Computed values

- monoclinic HfO2 (P21/c), Sn on Hf's site next to Ti on Hf's site, charge 0, atom: Sn with 7 O at 2.02 to 2.44 Å, part of the defect: r2SCAN ΔSCF (remark: such values missed their lab check, which had only other elements) Sn 3d core-level binding energy shift relative to substitutional Sn on the Hf site in charge state 0 -0.01 eV, Sn 3d initial-state CLS vs. Sn_Hf (q = 0) 0.01 eV, Sn 3d XPS shift due to final-state effects (referenced to tin substituting for hafnium in the 0 charge state) -0.02 eV
- HfSiO4 (I41/amd), interstitial Ta: HSE (remark: a lower state may be missing; this method missed its lab check on levels) no-phonon line energy for hole trapping by the defect in charge state +2 3.82 eV, relaxation energy E_rel (hole capture, initial charge +2) 1.06 eV, mean phonon energy of the q → q + 1 hole-capture transition with q = +2 71 meV, ΔE_b (classical, nonradiative hole capture, q = +2) 1.79 eV, emission peak energy for radiative hole capture in charge state +2 2.76 eV, FWHM at 300 K of the luminescence from hole capture by a centre of charge +2 0.69 eV
- F⁻ attack on a Ti(OH)F2-OTi(OH)3 cluster representing TiO2 with Ti–O bond rupture in aqueous medium, extra explicit H2O: 3, etchant: 1 mol/L, path: alternative to lowest found, mechanism: metal binds incoming group first: r2SCAN-D4/SMD//B3LYP-D4 (remark: this method missed its lab check; rough, as a constrained structure stands in for a saddle; the metal has fewer neighbors than in many solids, so may react far more easily than its film; the metal may hold too few waters; ωB97M-V's barriers on metals are below measured ones; forms with a further bridge, which can be much lower, were left out) free energy of activation ΔG_act (25 °C, max. rise from reactants or any prior minimum) 54.4 kJ/mol
- (101) face of α-cristobalite (SiO2) bearing 4.9 single silanols (≡Si–OH) per square nanometre, reaction O-Sn(tBu)(NMe2)2* + NH3 → O-Sn(tBu)(NH2)(NMe2)* + HNMe2 (co-reactant's ligand exchange; following O-H* + Sn(tBu)(NMe2)3 → O-Sn(tBu)(NMe2)2* + HNMe2; the grafted Sn is bonded to one O of the surface), A_cell = 1.63 nm²: rev-vdW-DF2//r2SCAN+rVV10 (remark: r2SCAN+rVV10 missed its lab check on barriers; a lower path may exist) ΔE‡ relative to the adsorbed reactants 0.82 eV, TS energy relative to isolated reactants 0.18 eV, reverse activation barrier E_a,r with respect to the adsorbed products 0.57 eV
- Al(CH3CH(CH2)CH3)3 adsorbed on Al-terminated RuAl(100) precovered with 1.9 tmm per nm², 1.61 nm² cell, tmm: trimethylenemethane: r2SCAN+rVV10//rev-vdW-DF2 (remark: the same calculation in rev-vdW-DF2 missed its lab check on clean surfaces; it binds differently on the clean surface) change in adsorption energy relative to the clean surface (positive = weaker binding) 0.87 eV
- antipolar orthorhombic (Pbca) HfO2 with Y on 6.25% of the cation sites and Ta on 6.25% of the cation sites, clamped to the polar phase's (001) plane at -2% biaxial strain, in its own lowest orientation, one quasi-random Hf28Y2Ta2O64 cell: r2SCAN+rVV10 volume per cation site 33.10 Å³, mean in-plane stress (tensile positive) 0.3 GPa
- Si32P4O74 model of phosphosilicate glass with one phosphorus atom per eight silicon atoms, one NO molecule, at one cell's bottleneck, in a ring of 6 Si, 2 P and 8 O atoms, centred 1.5 Å from the nearest atom of the undisturbed glass, closest contact N to O 2.16 Å: transition-state theory on r2SCAN+rVV10 (remark: not checked against measurements; the glass is a bond-switching model; the search can miss sites where the gas takes an electron or reacts; uncertain by an order of magnitude or more; a real film may be far more permeable) decimal logarithm of the permeability P (mol m⁻¹ s⁻¹ Pa⁻¹) of that simulation cell in the dilute-gas limit at 25 °C -29.3, decimal logarithm of the permeability P (mol m⁻¹ s⁻¹ Pa⁻¹) of that simulation cell in the dilute-gas limit at 200 °C -24.3, decimal logarithm of the permeability P (mol m⁻¹ s⁻¹ Pa⁻¹) of that simulation cell in the dilute-gas limit at 400 °C -21.7, decimal logarithm of the permeability P (mol m⁻¹ s⁻¹ Pa⁻¹) of that simulation cell in the dilute-gas limit at 900 °C -18.9
- dissociation of adsorbed CH3CH2OH into adsorbed CH3CH2O and H on the Ir(111) surface precovered with 1.9 MeCp ligands per nm², slab cell with a surface area of 1.61 nm²: harmonic transition-state theory on rev-vdW-DF2 (remark: this method missed its lab check on clean surfaces' barriers; any barrier to entering the layer is left out) base-10 logarithm of the reaction probability per incident gas molecule at 300 °C, if not blocked by the layer -3.0
- 2H-aluminium nitride, zirconium substitutional on aluminum paired with a calcium substitutional on aluminum, charge -1, spin 1/2, about Cs symmetry, nucleus: Ca with 4 N at 2.19 to 2.26 Å, part of the defect, 3.23 Å from the atom with the most spin: DD-PBE0 on HSE06 geometries (remark: the isotropic part lacks core polarization) ⁴³Ca Fermi contact coupling 0.93 MHz, anisotropic ⁴³Ca hyperfine constant b (A∥ = a + 2b) -0.72 MHz
- beta-Ga2O3 (C2/m), K on Ga's site, charge +1, spin 3/2, on the Ga site with 4 O at a mean 1.84 Å, about C1 symmetry, nucleus: O with 3 Ga at 1.86 to 1.99 Å, 5.31 Å from the atom with the most spin: HSE (remark: a lower, rearranged state exists) smallest-magnitude principal value of the ¹⁷O hyperfine tensor 2.88 MHz, ¹⁷O A-tensor eigenvalue of intermediate magnitude 2.97 MHz, principal component of A(¹⁷O) with the largest absolute value -47.6 MHz, core-polarisation term of the isotropic ¹⁷O HFCC 14.5 MHz
- 4H-SiC (P63mc), Ca on Si's site, 4H polytype, charge -2, on the Si site with 4 C at 1.88 to 1.89 Å, atom: C with 3 Si at 1.79 to 1.80 Å and 1 Ca at 2.24 Å, 2.2 Å from the defect: PBEsol ΔSCF on r2SCAN geometries (remark: such values missed their lab check) C 1s XPS chemical shift vs. the equivalent site in the defect-free crystal -2.14 eV, ΔE_B(C 1s) relative to the perfect-crystal C site average -2.17 eV
- the reaction HCOOH* → COOH* + H* on Ru(10-15) precovered with 1.2 dmpd per nm², 1.69 nm² cell, dmpd: 2,4-dimethylpentadienyl: optB88-vdW//rev-vdW-DF2 (remark: the same calculation in rev-vdW-DF2 missed its lab check on clean surfaces' barriers; any barrier to entering the layer is left out) TS energy vs. gas-phase reactant -0.93 eV
- a-Al2O3 on a-InGaZn4O7, O atom (bonded to 3 Al at 1.73 to 1.96 Å; 5.4 Å into the amorphous Al2O3 from the interface) in a stack: r2SCAN ΔSCF on HSE06 geometries (remark: atoms' shifts narrowly missed their lab check; one small model of the interface) O 1s core-level shift with respect to the mean binding energy in the a-Al2O3 interior 0.08 eV
- diffusion of the interstitial O along the coincidence interface of tetragonal MoSi2(110) with β-Si3N4(0001), domain-matched at 3:1 surface unit cells, 29.9° twist, Si3N4 carrying strains of 3.1% and 2.8%: r²SCAN (remark: this method missed its lab check; an idealized interface; some host atoms leave their sites in the lowest form) diffusion barrier along [-111] 1.45 eV, in-plane diffusion barrier ⊥ [-111] 1.45 eV, lowest-direction migration energy relative to bulk 0.59 eV, migration barrier in the easiest direction minus the bulk's, plus the segregation energy -3.46 eV
- supported Ni_4 cluster on NH2- and NH-covered β-Si3N4(10-10) (4.5 and 4.5 per nm², respectively), lowest-energy structure found, unreacted with the surface: GGA-PBEsol (remark: the same calculation in r2SCAN+rVV10 missed its lab check; an atom lies within the surface; rests on an intact structure that is metastable against reacting with the surface) ΔE of fission into supported clusters of size 2 and 2 2.30 eV
- amorphous In-Ga oxide (In:Ga = 1:2), O atom (bonded to 2 In and 1 Ga; 3.97 Å from the defect) at an O vacancy (charge +2; the missing O was bonded to 2 In and 1 Ga; nearest metals In at 2.1 Å, Ga at 2.2 Å, In at 2.5 Å, In at 2.9 Å and In at 3.1 Å): LAK on r2SCAN geometries (remark: such values missed their lab check; a learned potential made the glass; includes a lasting rearrangement of the glass) nuclear quadrupole coupling constant C_Q of ¹⁷O 3.37 MHz